DFT results

crystal	space group	system	method	remark	result
gaseous ZnH(OiPr)	-	name: hydrido(isopropoxo)zinc	binary-encounter-Bethe (BEB) theory on Hartree-Fock orbitals with an ωB97M-V threshold	not checked against measurements	total electron-impact ionization cross section at the peak 12.9 Å²; E(σ_max) for electron-impact ionization 82 eV
gaseous Mo(iPrCp)2H	-	name: hydridobis(isopropylcyclopentadienyl)molybdenum	binary-encounter-Bethe (BEB) theory on Hartree-Fock orbitals with an ωB97M-V threshold	not checked against measurements; Hartree-Fock's electronic state may differ from DFT's	total electron-impact ionization cross section at 50 eV 40.8 Å²; total electron-impact ionization cross section at 70 eV 43.0 Å²; total electron-impact ionization cross section at 100 eV 41.8 Å²; total electron-impact ionization cross section at 200 eV 33.0 Å²; total electron-impact ionization cross section at 500 eV 19.3 Å²; total electron-impact ionization cross section at 1000 eV 11.7 Å²
Al₆Re	Cmcm	randomly distributed Al vacancies, c = 6.1/100 per lattice site, or 7% relative to Al sites only, static ions, directional average	r2SCAN + Kubo-Greenwood on PBEsol geometries	not checked against measurements; the perfect host distorts too; many defects may have changed form on relaxing; not fully relaxed	ρ_res 145 uOhm cm; ratio of residual resistivity ρ0 to defect content 24 μΩ cm per % of sites
MoCl₅ adsorbed on Co(0001) bearing a monolayer H overlayer in fcc hollows	-	1.19 intact molecules per nm²	r2SCAN+rVV10	partly dissociated, with a bond stretched by over 18%	distortion energy of the surface on adsorption 0.89 eV; deformation energy of the adsorbate 0.79 eV; interaction energy of the deformed adsorbate and surface -2.61 eV; non-local van der Waals contribution to the adsorption energy -0.52 eV; zero-point vibrational energy difference upon adsorption 0.00 eV; maximum adsorbate vibrational wavenumber (harmonic approximation) 428 cm-1
β-Si₃N₄	P6₃/m	Si self-interstitial (Siᵢ), net magnetization 1 μB (q = +3), 0 μB (q = +2), metastable geometry for q = +2	HISS	such values missed their lab check	full width at half maximum of the emission band at 0 K for electron capture at charge +3 0.70 eV
gas-phase reaction [AlH2Cl]2 → 2 AlH2Cl	-	-	a collision-limit estimate on r2SCAN-D4//PBE0-D3(BJ)	not checked against measurements	log10 of the upper limit to the high-pressure-limit rate constant (s⁻¹) at 200 °C 2.6; log10 of the upper limit to the high-pressure-limit rate constant (s⁻¹) at 300 °C 5.1; log10 of the upper limit to the high-pressure-limit rate constant (s⁻¹) at 400 °C 6.9
C2 adsorbed on Mo(110) with an O precoverage of 10.7 nm⁻²	-	supercell area of 1.12 nm²	optB88-vdW//rev-vdW-DF2	the same calculation in rev-vdW-DF2 missed its lab check on clean surfaces; the layer rearranges into a higher form than its reference, and a lower one may exist; the layer has a lower arrangement that the search missed	energy of formation from CH₄(g) and H₂(g) 3.63 eV; change in adsorbate binding energy from the clean surface (positive = weakened, negative = strengthened) 2.00 eV
HfO₂	Pca2₁	C–C defect pair (CO–CO), ground-state configuration in each charge state	HSE06	not checked against measurements	charge-state transition level (+/2+) referenced to the VBM 3.40 eV; pressure coefficient of the (+2/+1) transition level relative to the valence band maximum -8 meV/GPa; d[EC − ε(+2/+1)]/dP 17 meV/GPa
GaN	P6₃mc	wurtzite-type, uniaxial deformation normal to (11-20) without Poisson relaxation	r2SCAN	-	relative change in volume ΔV/V0 under 18% tensile strain 18.0 %; relative change in volume ΔV/V0 under 21% tensile strain 21.0 %; relative change in volume ΔV/V0 under 24% tensile strain 24.0 %; relative change in volume ΔV/V0 under 27% tensile strain 27.0 %; relative change in volume ΔV/V0 under 30% tensile strain 30.0 %
F transfer from adsorbed Al(CH₃CH(CH₂)CH₃)3F to the Al-terminated Al₃Ti(110) surface to leave adsorbed Al(CH₃CH(CH₂)CH₃)3	-	-	rev-vdW-DF2	this method puts whole depositions too far uphill	ΔE_rxn (species adsorbed separately) 0.52 eV
amorphous Al2O3 with 7.2 OH per nm²	-	C atom (bonded to H and 2 C, and to Al of the surface) of intact adsorbed MgCp2, coverage 0.90 per nm²	r2SCAN ΔSCF on r2SCAN+rVV10 geometries	its lab check passed, but had no case like this; one small patch, and a learned potential made the glass; the surface is metastable, as it has a lower form; partly dissociated, with a bond stretched by over 18%; a bond of the surface opens	C 1s XPS binding energy referred to the vacuum level of the surface before adsorption and calibrated to a single measured peak 288.35 eV
low-density a-InGaZnO₄ model with ρ = 5.24 g·cm⁻³	-	O atom (bonded to 2 In and 1 Ga; 3.35 Å from the defect) at an O vacancy (charge 0; the missing O was bonded to 1 In, 1 Ga and 1 Zn; nearest metals Ga at 1.5 Å, Zn at 1.7 Å, In at 2.3 Å, Zn at 3.0 Å and Zn at 3.2 Å)	r2SCAN	not checked against measurements; a learned potential made the glass; the structure isn't a minimum in HSE06; with the core hole its sign may differ	initial-state ΔBE(O 1s) vs. the O mean in the defect-free film 0.59 eV; initial-state ΔBE(O 1s) vs. the same atom without the defect -0.08 eV
the reaction OH* → H* + O* on Rh(111) precovered with 7.9 O per nm²	-	1.01 nm² cell	harmonic transition-state theory on optB88-vdW//rev-vdW-DF2	the same calculation in rev-vdW-DF2 missed its lab check on clean surfaces' barriers; the layer rearranges into a higher form than its reference, and a lower one may exist; the search may have missed a lower arrangement of the layer	log10 of the forward rate coefficient in s⁻¹ at 200 °C -1.3; log10 of the forward rate coefficient in s⁻¹ at 300 °C 1.2; log10 of the forward rate coefficient in s⁻¹ at 400 °C 3.0; log10 of the site-normalized backward rate constant in s⁻¹ at unit coverages, 300 °C 4.5
gaseous 1-dimethylamino-2-methyl-2-propanol (Hdmamp)	-	C atom (bonded to 3 H and C; one of 2 alike), isolated-molecule calculation	r2SCAN on r2SCAN+rVV10 geometries	-	initial-state Bader charge of C (no core hole) -0.04 e; final-state Bader charge of C, including the core-hole charge -1.11 e
fluorinated rutile TiO₂(110) surface (5.2 terminal F/nm², 5.2 bridging F/nm²)	-	surface F atom (bonded to Ti; level with the surface's top heavy atom; one of 6 alike)	HSE06 ΔSCF on r2SCAN+rVV10 geometries	its lab check passed, but had no case like this; one of several forms of this termination; the surface is metastable, as it has a lower form	vacuum-referenced F 1s core-level binding energy calibrated against one experimental peak 690.81 eV
electron-impact fragmentation of CF₂ClBr gas into the cation CF₂Br⁺ and the atomic anion Cl⁻	-	-	r2SCAN-D4//ωB97X-D3(BJ)	not checked against measurements	0 K thermochemical threshold energy 8.15 eV
bare W(110)	-	reaction MoOCl4 → MoOCl3* + Cl* at a full inhibitor layer of bis(dimethylamino)dimethylsilane (bound by SiMe2(NMe2)2 → SiC4H12N* + C2H6N*; 1.3 per nm²), 1.48 nm² cell, gas at 10 Pa	transition-state theory on rev-vdW-DF2//r2SCAN+rVV10	not checked against measurements; from a constrained structure, not a true saddle; other bonds change too; with estimated vibrations	log10 of the reverse rate constant in s⁻¹ at 400 °C 7.0
CuAl₂	I4/mcm	interstitial B (Bᵢ) diffusion, top of the minimum-energy path for diffusion along [001], 4 Al and 2 Cu in the coordination shell of B	r2SCAN	rough, from a coarse k-mesh	Ω_rel 8.5 Å³
gas-phase dissociative electron attachment e⁻ + Mg(iPr)Cl → MgCl⁻ + iPr	-	-	CCSD(T)//ωB97X-D3(BJ)	not checked against measurements	0 K thermochemical threshold energy 0.65 eV
interstitial Mn inside the layer in free-standing monolayer 2H-WSe2	-	-	HSE06	the same atoms are lower as another defect; a hybrid suits the metal reservoir poorly; not checked against measurements	neutral defect formation energy (α-manganese reference) 3.87 eV
anatase TiO2 with 1 Zn for Ti and 1 W for Ti in 8 formula units	-	lowest arrangement found, stress-free, space group P-42m, the ideal anatase cell's axes a ≤ b, single domain at 0 K and fixed strain	r2SCAN+rVV10 with PBEsol's Born charges and ε∞	this method missed its lab check	effective dielectric constant along the b axis over a ±1 MV/cm field range 49.0; change in polarization along b on applying 1 MV/cm 4.25 μC cm⁻²; stored energy density ∫E dP from 0 to 1 MV/cm along b 2.11 J/cm³
TiO₂:Sc (rutile, 2 Sc_Ti + 1 V_O in 8 f.u.)	-	minimum-energy configuration among those tried, (110) film with in-plane lattice fixed to SnO₂, SG Cm, ideal rutile axes a ≤ b, one domain, 0 K, constant strain	LDA	the same calculation in r2SCAN+rVV10 missed its lab check; for one orientation of the dopants; r2SCAN+rVV10 missed a lab check of how strain shifts anatase's soft mode; undoped rutile TiO2 comes out much too soft	induced out-of-plane polarisation at a field of 1 MV/cm, in the softer sense 2.46 μC cm⁻²; electrostatic energy density stored at 1 MV/cm in the dielectrically softer direction along the film normal 1.25 J/cm³
gas-phase reaction AsF2 → AsF + F	-	-	ωB97M(2)//PBE0-D3(BJ)	-	bond dissociation enthalpy at 298 K 445.0 kJ/mol
Ga₂O₃ in the amorphous phase	-	O atom (bonded to 4 Ga; 3.73 Å from the defect) at interstitial H (charge +1; as a hydroxyl; nearest metals Ga at 2.2 Å, Ga at 2.3 Å, Ga at 2.6 Å, Ga at 2.9 Å and Ga at 2.9 Å)	r2SCAN	not checked against measurements; a learned potential made the glass; includes a lasting rearrangement of the glass; without the cell's charged background, about 0.2 eV higher per unit of positive charge; with the core hole its sign may differ	initial-state ΔBE(O 1s) vs. the O mean in the defect-free film 0.31 eV; initial-state ΔBE(O 1s) vs. the same atom without the defect -0.04 eV
V_O + 2 H near the a-HfO₂/a-InGaZn₄O₇ interface	-	1.8 Å deep in a-HfO₂, measured from interface 1	HSE06	one site in one model; the defect moves or rebonds away from this site; a lower structure may be missing; the passivant doesn't stay bonded at the defect; not checked against measurements	E_bind(2 H) referenced to free atoms, positive for binding, at EF = EV of a-InGaZn₄O₇ 10.07 eV; total energy gain from adding 2 free H atoms, with the Fermi level in the middle of the gap of amorphous InGaZn₄O₇ 7.59 eV; E_bind(2 H) referenced to free atoms, positive for binding, at EF = EC of a-InGaZn₄O₇ 5.12 eV
CoSi	P2₁3	free-standing (100) slab, 1.1 nm thick,, 20-atomic-layer slab, both surfaces Co/Si-terminated and cut 0.87 Å above the next Co/Si layer, ordered O adlayer on the top surface at 5.2 atoms/nm²	r2SCAN	magnetic here, unlike the bulk, perhaps spuriously	largest atomic moment, m_max 0.95 μB; minimum local magnetic moment (negative if antiparallel to the largest) -0.90 μB; summed site magnetic moments Σm_i per 21-atom cell 1.27 μB
amorphous In-Zn oxide (In:Zn = 1:3)	-	Zn atom (bonded to 4 O at 1.96 to 2.01 Å), defect-free, quenched sample 3	r2SCAN	such values missed their lab check; a learned potential made the glass	C_Q(⁶⁷Zn) 8.8 MHz; quadrupolar asymmetry 0.71
gas-phase reaction ZnF2 + NH3 → ZnF(NH2) + HF	-	-	r2SCAN-D4//PBE0-D3(BJ)	not checked against measurements	ΔrH(298 K) 39.8 kJ/mol
fluorosilicate glass (SiOF) with 7% F (modelled as Si36F8O68)	-	one Xe atom, at one cell's lowest site, centred 3.01 Å from the nearest atom of the undisturbed glass, closest contact Xe to F 3.14 Å	r2SCAN on r2SCAN+rVV10 geometries	not checked against measurements; the glass is a bond-switching model	ΔE_sol (free gas → dissolved state, negative if exothermic) 0.07 eV
S-substitutional Sn in freestanding ML 1T-SnS₂	-	-	HSE06	such sites, shapes and spins missed their lab check	net spin magnetic moment (q = +2) 0.0 μB; net spin magnetic moment (q = +1) 1 μB; net spin magnetic moment (q = 0) 0.0 μB; net spin magnetic moment (q = -1) 1 μB; net spin magnetic moment (q = -2) 0.0 μB
gas-phase reaction SeHPh → SeH + Ph	-	-	ωB97M-V//PBE0-D3(BJ)	not checked against measurements	bond dissociation enthalpy at 298 K 308.9 kJ/mol; Gibbs free energy of reaction at 298 K and 1 bar 265 kJ/mol; Gibbs free energy of reaction at 500 K and 1 bar 235 kJ/mol; Gibbs free energy of reaction at 700 K and 1 bar 205 kJ/mol
TiN	Fm-3m	W incorporated on the Ti sublattice (WTi)	r2SCAN	-	Bader charge on W 1.77 e; W site moment, m(W) 0.0 μB; Ω_rel 1.1 Å³; nearest W–N separation 2.14 Å